{"compound": "RuTi", "space_group": "Pm-3m", "system": "neutral Ti vacancy, rich limits set by the pure elements or spontaneous vacancies, ignoring other compounds", "method": "optB86b-vdW on r2SCAN geometries", "remark": "not checked against measurements", "formation energy (Ru-rich) [eV]": 1.91, "formation energy (Ti-rich) [eV]": 3.44}